| Formula | Case | Theory | Result |
|---|---|---|---|
| insertion reaction IrH(PF3)4 + SiH2 → Ir(SiH3)(PF3)4 in the gas phase | - | ωB97X-D3(BJ) | q(Ir) (Hirshfeld, product) -0.25 e; q(Si) (Hirshfeld, product) 0.15 e |
| the gas-phase oxidative addition Ir(acac)(CO) + HBr → IrH(acac)Br(CO) | acac: acetylacetonate | ωB97X-D3(BJ) | q(Ir) (Hirshfeld, product) 0.25 e |